Compound; Symmetry; System; Theory; Remark; Result; lab value
Ag2HgGeO4; C2; -; PBEsol; -; "N(E) within ~0.4 eV of E_F 0.231 states/eV per atom; total energy with respect to the Fmm2-ordered phase -23.75 meV/atom"; -
Cs2CrClBr5; I4mm; spins alternating (110) planes; MGGAC; -; "N(E) within ~0.4 eV of E_F 1.361 states/eV per atom; electron spin polarization in an energy window around E_F -1.69 %; maximum spin magnetic moment on a single atom 2.852 μ_B"; -
ordered Hf0.5Ti0.5ZrO; P1; under 1.5 GPa pressure; WC; -; N(E) within ~0.4 eV of E_F 0.388 states/eV per atom; -
Mn7Pd9; I4/mmm; +2.4% biaxial strain in the (110) plane; PBEsol; not the ground state; "N(E) within ~0.4 eV of E_F 0.490 states/eV per atom; electron spin polarization in an energy window around E_F -23.16 %; maximum spin magnetic moment on a single atom 3.927 μ_B; total energy per atom referenced to zero strain 11.92 meV/atom; average in-plane normal stress (+ tensile, − compressive) 5.645 GPa"; -
GaB2N3; P-6m2; in the AlB2N3 lattice; LDA; -; N(E) within ~0.4 eV of E_F 0.180 states/eV per atom; -
SrBaHfVO6; F-43m; ferromagnetic; WC; -; "N(E) within ~0.4 eV of E_F 0.309 states/eV per atom; electron spin polarization in an energy window around E_F 85.36 %; maximum spin magnetic moment on a single atom 0.891 μ_B"; -
URh2Si2; Fmmm; -; PBEsol; -; "N(E) within ~0.4 eV of E_F 1.512 states/eV per atom; maximum spin magnetic moment on a single atom 1.652 μ_B"; URh2Si2 (ThCr2Si2 type, I4/mmm): ordered moment = 2 μB (for U)
Zr2Nb3CrN6; P3m1; ferromagnetic; HSE03; -; "N(E) within ~0.4 eV of E_F 0.316 states/eV per atom; electron spin polarization in an energy window around E_F -9.67 %; maximum spin magnetic moment on a single atom 2.412 μ_B"; -
CmPd3; Pm-3m; +3% uniaxial strain along [110]; r2SCAN; -; "N(E) within ~0.4 eV of E_F 0.416 states/eV per atom; maximum spin magnetic moment on a single atom 6.761 μ_B; total energy per atom referenced to zero strain 6.662 meV/atom; uniaxial tensile stress (negative in compression) 3.789 GPa"; -
RuCo2Ni2Si10; R3m; -; HSE06; -; N(E) within ~0.4 eV of E_F 0.210 states/eV per atom; -
Cd4LaZn; Pmma; -; r2SCAN; -; N(E) within ~0.4 eV of E_F 0.357 states/eV per atom; -
Zr2Ti2W3N7; R3m; -; optPBE-vdW; -; N(E) within ~0.4 eV of E_F 0.463 states/eV per atom; -
Ti5Co6Ni; Immm; under 4.5 GPa pressure; PBEsol; -; N(E) within ~0.4 eV of E_F 0.789 states/eV per atom; -
Pt4CoNi; P4/nmm; shear strain of +3% between the [110] and [001] directions; PBEsol; -; "N(E) within ~0.4 eV of E_F 1.221 states/eV per atom; electron spin polarization in an energy window around E_F -35.30 %; maximum spin magnetic moment on a single atom 2.010 μ_B; total energy per atom referenced to zero strain 5.060 meV/atom; σ_shear 3.936 GPa"; -
Hf3Ta4TiSi4; Amm2; +1% biaxial strain in the (001) plane; PBEsol; -; "N(E) within ~0.4 eV of E_F 0.543 states/eV per atom; total energy per atom referenced to zero strain 3.849 meV/atom; average in-plane normal stress (+ tensile, − compressive) 3.593 GPa"; -
WCr2PtC; P4/mmm; +1% biaxial strain in the (001) plane, other dimensions held; r2SCAN+rVV10; -; "N(E) within ~0.4 eV of E_F 0.683 states/eV per atom; maximum spin magnetic moment on a single atom 1.930 μ_B; total energy per atom referenced to zero strain 4.324 meV/atom; average in-plane normal stress (+ tensile, − compressive) 5.257 GPa"; -
EuHg; R-3m; -; mBEEF; -; "N(E) within ~0.4 eV of E_F 1.999 states/eV per atom; electron spin polarization in an energy window around E_F 68.04 %; maximum spin magnetic moment on a single atom 6.851 μ_B"; -
VSn3S4Te4; P3m1; -; rMS-RPBEl; -; "N(E) within ~0.4 eV of E_F 0.396 states/eV per atom; electron spin polarization in an energy window around E_F 27.84 %; maximum spin magnetic moment on a single atom 1.538 μ_B"; -
ordered Hf0.5Zr0.5SeTe; P-3m1; under biaxial strain of +1% in the (0001) plane; vdW-DF-cx; -; N(E) within ~0.4 eV of E_F 0.226 states/eV per atom; -
Pt6Zn3Al2Ga; Cmmm; -; vdW-DF; -; N(E) within ~0.4 eV of E_F 0.265 states/eV per atom; -
Ti2ZrMoSe8; C2/m; -; rVV10; -; "N(E) within ~0.4 eV of E_F 0.468 states/eV per atom; electron spin polarization in an energy window around E_F 18.88 %; VRH shear modulus G 22.00 GPa; Hill-averaged Young's modulus 54.68 GPa; maximum spin magnetic moment on a single atom 1.176 μ_B; polycrystalline Poisson's ratio ν (Hill average) 0.242"; -
Ta2NbWSe8; Pmm2; under biaxial strain of +4.5% in the (010) plane; HSE06; -; N(E) within ~0.4 eV of E_F 0.392 states/eV per atom; -
nickel cobalt sulphide; Fd-3m; under biaxial strain of -2% in the (001) plane; PBEsol; -; "N(E) within ~0.4 eV of E_F 0.505 states/eV per atom; total energy per atom referenced to zero strain 9.334 meV/atom; average in-plane normal stress (+ tensile, − compressive) -5.356 GPa"; -
In3Bi6SbAs2; C2/m; -; WC; -; N(E) within ~0.4 eV of E_F 0.546 states/eV per atom; -